First-principles data

| Formula | Space group | System | Method | Remark | Result |
|---|---|---|---|---|---|
| non-crystalline In–Ga–Zn oxide with [In]:[Ga]:[Zn] = 2:1:3 | - | H atom (neighbours In at 1.84 Å (which has 4 O), Ga at 1.89 Å (5 O); nearest O at 2.50 and 2.64 Å) at interstitial H (charge -1; as H on metal; nearest metals In at 1.8 Å, Ga at 1.9 Å, Zn at 2.5 Å, Zn at 3.2 Å and In at 3.3 Å) | HSE06 on r2SCAN geometries | such values missed their lab check, which had only other elements; a learned potential made the glass; usually not the lowest form at this charge; includes a lasting rearrangement of the glass | electric quadrupole coupling constant C_Q of the ²H nucleus 0.057 MHz; electric-field-gradient (EFG) asymmetry η 0.24 |
| monoclinic Ga$_2$O$_3$ | - | Pb atom occupying a Ga lattice site (PbGa), 6-coordinate Ga site, mean Ga–O bond length 2.00 Å, spin-only moments 1 μB (charge 0) and 0 μB (charge -1) | DD-r2SCAN | one charge is never the lowest (negative U); the host also self-traps holes; such values missed their lab check | spectral width of the emission at T = 0 K (h⁺ capture, initial q = -1) 0.54 eV |
| Mo(N(CH3)2)4 adsorbed on Mo(110) precovered with 9.1 CO per nm² | - | A = 1.75 nm² | optB88-vdW//rev-vdW-DF2 | the same calculation in rev-vdW-DF2 missed its lab check on clean surfaces | adsorption energy E$_{ads}$ (negative = bound) -3.03 eV |
| Ta$_2$N | No. 162 | Os interstitial (Os$_{\mathrm{i}}$) | optB86b-vdW on r2SCAN geometries | not checked against measurements | dissolution energy of Os, referenced to bulk Os 6.12 eV |
| interface-adjacent H interstitial at the coherent Al$_{0.5}$Ga$_{0.5}$N/GaN(0001) heterointerface | - | 2.4 Å into the Al0.5Ga0.5N from interface 1, the Ga face, (0001), of GaN against Al0.5Ga0.5N, bonded to 1 N at charge +1, bonded to 1 Al + 2 Ga at charge -1 | r²SCAN | one site in one model; shallow levels aren't counted | q(E$_F$ = E$_{VBM}$), GaN 1 e; q(E$_F$ = E$_{CBM}$), GaN -1 e |
| the aqueous cleavage of the Si-H bond of Si(OSiH3)(SiH3)2-H (a cluster model of silicon's native oxide) by HF with H3O⁺ | - | 3 further explicit waters, etchant at 1 mol/L, its parts already together, associative path | ωB97M-V/SMD//B3LYP-D4 | this method missed its lab check | electronic part (gas phase) of the Gibbs activation barrier at 25 °C 57.0 kJ mol⁻¹; contribution of implicit solvation to the free energy of activation at 25 °C -39.3 kJ mol⁻¹; ΔZPE‡ at 25 °C 6.6 kJ mol⁻¹; thermal contribution to the activation enthalpy (excluding zero-point energy) at 25 °C -0.9 kJ mol⁻¹; −TΔS contribution to ΔG‡ at 25 °C 58.8 kJ mol⁻¹ |
| non-crystalline In–Ga–Zn oxide with [In]:[Ga]:[Zn] = 2:3:1 | - | Ga atom (bonded to 4 O; 3.60 Å from the defect) at interstitial H (charge +1; as a hydroxyl; nearest metals Ga at 2.4 Å, Ga at 2.6 Å, In at 2.7 Å, Ga at 2.8 Å and Ga at 3.0 Å) | r²SCAN | such values missed their lab check; a learned potential made the glass | ⁷¹Ga quadrupole coupling constant (C_Q) 11.7 MHz; electric-field-gradient (EFG) asymmetry η 0.80 |
| vacant O site near the amorphous Al$_2$O$_3$/monolayer MoS$_2$ interface | - | distance to interface 1 = 4.4 Å, in a-Al$_2$O$_3$, Al coordination number 3 | HSE06+D3(BJ) | one site in one model; shallow levels aren't counted; includes a wider rearrangement of the stack; a lower structure may be missing | most stable charge state from VBM to CBM of ML MoS$_2$ 2 e |
| Ta_ad on free-standing ML 2H-MoS$_2$ | - | - | HSE06 | the same atoms are lower as another defect; such values missed their lab check | (+1/0) donor level above the valence band 1.12 eV; (+1/0) donor level below the conduction band 1.11 eV; ε(+1/0) − E$_{vac}$ -5.26 eV |
| amorphous Ga-Zn oxide (Ga:Zn = 2:1) | - | Ga atom (bonded to 4 O; 3.11 Å from the defect) at interstitial H (charge -1; as a hydroxyl; nearest metals Ga at 2.4 Å, Zn at 2.5 Å, Zn at 3.1 Å, Ga at 3.1 Å and Zn at 3.2 Å) | r²SCAN | not checked against measurements; a learned potential made the glass; it may ionize in a larger cell; metals trap two of the electrons; without the cell's charged background, about 0.2 eV higher per unit of positive charge; with the core hole its sign may differ | Ga 1s BE shift (initial state only) vs. mean Ga BE of the defect-free film 0.14 eV; initial-state ΔBE(Ga 1s) vs. the same atom without the defect 0.07 eV |
| (2×2)-O/Ru(0001), 0.25 ML in hcp hollow sites | - | band of the Al-C stretch of CH3 bonded to Al and Ru (mixed with the Al-O stretch of O bonded to Al and three Ru; the higher in wavenumber of 2 such; one mode per cell) at the reacting site after the step AlMe3 → AlMe2* + Me*, simulation cell of 1.0 nm² | rev-vdW-DF2 | not checked against measurements; the product may have lower forms | infrared intensity per cell for polarization perpendicular to the surface 3.7 km/mol |
| B at the [001] Σ13 (510) symmetric tilt grain boundary in bcc W | - | 0.77 nm² per solute atom | RPBE | only its sign in r2SCAN was checked against measurements | ΔW$_{sep}$ per solute atom (Rice-Wang), solute at the most stable site of either fracture surface, negative for embrittlement 0.65 eV |
| (01-12) surface of α-AlF$_3$ at its hexacoordinate site | - | reaction Al(acnac)3* → Al vacancy + Al(acnac)3(g) (acnac = 4-iminopent-2-en-2-olate) at a top Al atom (originally bonded to 6 F), cell area 1.92 nm² | RPBE//r2SCAN+rVV10 | not checked against measurements; a state may be metastable; crowded by its periodic images | energy to desorb the etch product -0.80 eV |
| the reaction Mo(OH)Cl4* → MoOCl4* + H* on Si-terminated Mo5Si3(110) | - | - | harmonic transition-state theory on RPBE//rev-vdW-DF2 | - | log10 k$_f$(200 °C) in s⁻¹ 5.3; log10 k$_f$(300 °C) in s⁻¹ 6.7; log10 k$_f$(400 °C) in s⁻¹ 7.6; log10 of the reverse rate coefficient in s⁻¹ per surface site at 300 °C, for unit coverages of the reacting species 4.6 |
| clean anatase TiO$_2$ (001) slab | - | etch step (*Cl)2(*O)TiCl2 → the surface without it + TiCl4(g) (TiCl4 leaving; once the site has reacted with 4 HCl), cell area 1.28 nm² | r2SCAN+rVV10 | other bonds change too; the surface is metastable, as it has a lower form | ZPVE correction to the reaction energy to the isolated products -0.02 eV |
| amorphous oxide of In and Zn in the atomic ratio 2:1 | - | O atom (bonded to 4 In at 2.07 to 2.33 Å), defect-free, melt-quenched sample 6 | r²SCAN | such values missed their lab check; a learned potential made the glass | ¹⁷O NMR quadrupolar coupling parameter C_Q -2.65 MHz; electric-field-gradient (EFG) asymmetry η 0.59 |